Al2PAs [P-4m2], -2% biaxial strain in the (110) plane / HSE06 hybrid DFT / computed lowest direct bandgap 1.975 eV
Cd₂HfSnO₆ [R3, rhombohedral], (0001) biaxial strain, ε = +3% / DFT (PBEsol) / computed lowest direct bandgap 1.687 eV
Be₂SnSiP₄ [I-4, tetragonal] / GLLB-SC / computed lowest direct bandgap 1.971 eV
Be2HgZnSe4 [Cm], +5.4% shear strain between [100] and [010] / HSE06 hybrid DFT / computed lowest direct bandgap 2.046 eV
OsGa₃ [P4₂/mnm, tetragonal], (001) biaxial strain, ε = +2.4% / HSE06 hybrid DFT / computed lowest direct bandgap 1.405 eV
LiAlSiSe4 [I-4] / r2SCAN meta-GGA / computed lowest direct bandgap 3.237 eV
Rb2NaTa3O9 [P-3m1], on the lattice of K2NaTa3O9 / DFT-LDA / computed lowest direct bandgap 2.314 eV
lonsdaleite (carbon) [P6₃/mmc, hexagonal] / HSE06 hybrid DFT / computed lowest direct bandgap 6.354 eV; vs observed: C (diamond, Fd-3m): smallest direct gap 7.3 eV (Γ25'v to Γ15c)